crystal & theory & remark & result & measured \\
\hline
La(111) on SrHfO3(001) (orthorhombic perovskite structure) & r2SCAN+rVV10 & this method failed a lab check: a work of adhesion's change between two substrates & reversible work per unit area to separate the interface into two free surfaces 1.51 J m⁻²; work of adhesion Wad (at most 2γ_metal) 1.51 J m⁻²; contact angle 39.7 deg & - \\
InP/InAs on InAs0.25P0.75(001) & HSE06 + spin-orbit coupling & - & conduction band discontinuity ΔEc (positive if higher in the second layer) -0.478 eV; valence band discontinuity ΔEv (positive if higher in the first layer) -0.499 eV; calculated band gap Eg of the first layer 1.30 eV; calculated band gap Eg of the second layer 0.318 eV & the interface of InP with InAs: conduction band offset = 0.5 eV (InP's edge is the higher) \\
MoSi2 on CdZnTe2(110) & r2SCAN with HSE06 band edges & this method failed a lab check: a barrier's change between two contacts on one III–V crystal; this method failed a lab check: a barrier's change between two nitrides or other such compounds on Si or Ge & Schottky barrier height for electrons 0.811 eV; Schottky barrier height for holes 0.666 eV & - \\
K2O(111) [Fm-3m] on a La2SiO5(100) [P21/c] substrate & r2SCAN+rVV10 with HSE06 band edges & - & valence band discontinuity ΔEv (positive if higher in the film) 1.11 eV; conduction band discontinuity ΔEc (positive if higher in the film) -1.91 eV & - \\